Simulation summary

According to HSE06, CuAgY (space group I4mm, No. 107) has a formation enthalpy of -0.25 eV/atom. At the HSE06 level, WTa2 (space group P4/nmm, No. 129) (remark: without LO-TO splitting) shows a highest Γ-point phonon frequency of 197 cm-1. At the r²SCAN level, AuCs5SOSe (space group P4mm, No. 99) (remark: doubtful) shows a harmonic mean of the directional hole effective masses of 2.244 m_e. According to r²SCANh+SOC, cubic CdO2 (space group Pa-3) (-1.2% biaxial strain in the (110) plane) has a cell volume per atom of 12.3 Å³ per atom. According to HSE06, Cu4Fe2SiGeS8 (space group Pm) has a largest local magnetic moment (spin contribution) of 3.534 μ_B. According to HSE06, B1 HfC (+1.5% uniaxial strain along [110]) has a cell volume per atom of 12.6 Å³ per atom. At the HSE06 level, In2Pt3W (space group P4/mmm, No. 123) (on the lattice of WNi3In2) shows a DOS within ~0.2 eV of E_F of 0.349 states/eV per atom. At the r²SCAN level, MnV2Ta (space group Immm, No. 71) shows a mass density of 10.23 g/cm³, a mean distance to the closest neighbouring atom of 2.563 angstrom, a cell length a of 3.000 angstrom, a unit cell dimension b of 4.171 angstrom, a lattice constant c of 8.763 angstrom and an average V-site bond length (14 nearest neighbors) of 2.789 angstrom. According to LAK, Zr2Lu3N4 (space group P-3m1, No. 164) has a formation enthalpy of -1.67 eV/atom. At the r²SCAN level, RuRhPt4Al6 (space group I4/mmm) shows a mass density of 11.29 g/cm³, a mean distance to the closest neighbouring atom of 2.574 angstrom, a cell length a of 4.180 angstrom, a lattice constant c of 19.30 angstrom, an average distance between Rh and its 14 nearest neighbours of 2.781 angstrom and an average distance between Ru and its 14 nearest neighbours of 2.738 angstrom. According to PBEsol, HgMg4STe4 (space group R3m) has a Debye temperature from elastic constants of 178.7 K. According to PBEsol, TeO2 (space group Fdd2, No. 43) (remark: doubtful: it relaxed to a cell whose proportions differ from the given one's by over 8%) has a theoretical bandgap of 3.40 eV. When TeO2 (α, P41212) is measured, the optical gap is 3.75 eV. According to PBEsol+DMFT, Mn3MoGe2C2 (space group P3m1, No. 156) has a maximum long-time d-shell magnetic moment in the paramagnetic phase of 1.609 μ_B and a largest unscreened (instantaneous) d-shell local moment of 2.405 μ_B. At the PBEsol+DMFT level, VFe (space group Pm-3m, No. 221) (-3% biaxial strain in the (001) plane) shows a maximum long-time d-shell magnetic moment in the paramagnetic phase of 0.793 μ_B, a largest unscreened (instantaneous) d-shell local moment of 1.903 μ_B and a quasiparticle mass enhancement factor m*/m_b of 1.919. At the PBEsol level, Be7CdS5Se3 (space group P3m1, No. 156) shows a theoretical bandgap of 1.73 eV. According to PBEsol, GaCd2LiS4 (space group I-42m, No. 121) has a low-frequency dielectric constant of 8.8.